A Ga_As-H_i pair in zincblende GaAs (charge -1, Cs symmetry) was studied in HSE06 at r2SCAN's lattice (remark: the cell may be too small), where its average H–Ga bond length (2 bonds of the defect H, 64-site supercell, single k-point) equals 1.654 angstrom. subsurface N interstitial at the Sc-terminated ScSi(010) surface (axes c < a < b, 1.7 N atoms/nm², most stable site up to 2.15 Å deep) was studied in BEEF-vdW on rescaled rev-vdW-DF2 geometries (remark: the same calculation in rev-vdW-DF2 missed its lab check on pure metals), where its energy of absorption per N atom from NH3 gas with release of 3/2 H2 gas (negative if exothermic) equals 0.59 eV. The reaction Cd* + 2 F* + Zn(C2H5)2(g) → Cd vacancy + CdF(C2H5)(g) + ZnF(C2H5)(g) at a top Cd atom (originally bonded to 7 F) on CdF2 (111) surface (1.50 nm² cell) was studied in ωB97M-V//r2SCAN+rVV10 (remark: r2SCAN+rVV10 missed its lab check on which materials etch), where its overall energy of reaction per atom etched equals 4.00 eV. Within rev-vdW-DF2, the band of the C-C stretch of CH bonded to two C (mixed with the Si-C stretch of C bonded to two C and Si; bend of CH bonded to two C; the 3rd highest in wavenumber of 3 such; one mode per cell) at the reacting site after the step N-H* + SiPh(OMe)3 → N-SiPh(OMe)2* + MeOH on β-Si3N4(0001) covered with NH2 (6.0 nm⁻²) and NH (6.0 nm⁻²) (1.5 nm² cell) (remark: not checked against measurements; the product may have lower forms) is found to have an infrared intensity per cell for polarization perpendicular to the surface of 4.5 km/mol. Na on C's site in C (Fd-3m) (charge -1, spin 1, about C2v symmetry, nucleus: C with 4 C at 1.52 to 1.55 Å, 2.24 Å from the atom with the most spin, mean of 2 alike) was studied in r2SCAN on HSE06 geometries, where its Voronoi spin population of the atom equals 0.040 electrons. [Cu(C6H4O2)2]³⁻(aq) (roughly seesaw, singlet, ligand bound by 4 phenolic O; ligand, in any protonation state: catecholate) was studied in B3LYP-D4/C-PCM with no outer waters, where its vibrational zero-point energy equals 444.8 kJ mol⁻¹ and its CN of Cu equals 4. An O atom (bonded to 4 In at 2.15 to 2.28 Å) in amorphous 4:1:1 indium-gallium-zinc oxide (defect-free, quenched sample 6) was studied in LAK on r2SCAN geometries (remark: such values missed their lab check; a learned potential made the glass), where its ¹⁷O quadrupolar coupling constant C_Q equals -4.14 MHz. the reaction H2O* + Cl* → HCl* + OH* on Al-terminated D023-ZrAl3(110) was studied in harmonic transition-state theory on rev-vdW-DF2 (remark: this method missed its lab check on barriers), where its log10 of the site-normalized forward rate constant in s⁻¹ at unit coverages, 200 °C equals 5.7, its log10 of the site-normalized forward rate constant in s⁻¹ at unit coverages, 300 °C equals 6.8, its log10 of the site-normalized forward rate constant in s⁻¹ at unit coverages, 400 °C equals 7.6 and its log10 k_b (s⁻¹ per site, unit coverages) at 300 °C equals 9.6. An O atom (bonded to 2 Ga and 1 Zn; 2.68 Å from the defect) at an O vacancy holding two H (charge +2; as one H on metal and a hydroxyl; the missing O was bonded to 2 Ga and 1 Zn; nearest metals Ga at 1.8 Å, Ga at 1.9 Å, Zn at 2.6 Å, Zn at 3.2 Å and Ga at 3.4 Å) in amorphous In-Ga-Zn oxide (In:Ga:Zn = 1:3:6) was studied in LAK on r2SCAN geometries (remark: such values missed their lab check; a learned potential made the glass), where its ¹⁷O quadrupolar coupling constant C_Q equals 5.51 MHz. Within harmonic transition-state theory on rev-vdW-DF2, the reaction MoH2(Cp)* → MoH(Cp)* + H* on Mo(321) (remark: this method missed its lab check on barriers) is found to have a log10 of the forward rate constant in s⁻¹ at 200 °C of 10.7, a log10 of the forward rate constant in s⁻¹ at 300 °C of 11.1, a log10 of the forward rate constant in s⁻¹ at 400 °C of 11.5 and a log10 k_b (s⁻¹ per site, unit coverages) at 300 °C of 9.6. Within BEEF-vdW on rev-vdW-DF2 geometries, an ordered monolayer of the amine C6H7N (R-NH2 → RNH2*, R = phenyl) on bare Ti(0001) (remark: not checked against measurements; r2SCAN+rVV10's magnetism here may be an artefact; a small difference, which magnifies errors; at one density or more, not every molecule is bonded to the surface; at one density or more, a ring has leant over, and binds through its carbons; at one density or more, without spin, though the layer may be magnetic) is found to have an incremental reaction energy per added molecule (3.37 → 3.85 nm⁻², negative if exothermic) of -0.5 eV and an incremental reaction energy per added molecule (3.85 → 4.49 nm⁻², negative if exothermic) of -0.5 eV. Within LAK on r2SCAN geometries, an O atom (bonded to 2 Ga and 1 Zn; 1.74 Å from the defect) at interstitial H (charge -1; as a hydroxyl; nearest metals Zn at 2.4 Å, Ga at 2.4 Å, Ga at 2.4 Å, Zn at 2.5 Å and Ga at 2.6 Å) in amorphous gallium-zinc oxide (2:1 Ga:Zn) (remark: such values missed their lab check; a learned potential made the glass; metals trap two of the electrons; includes a lasting rearrangement of the glass; the sign means little, as η is near 1) is found to have a ¹⁷O quadrupolar coupling constant C_Q of -3.68 MHz.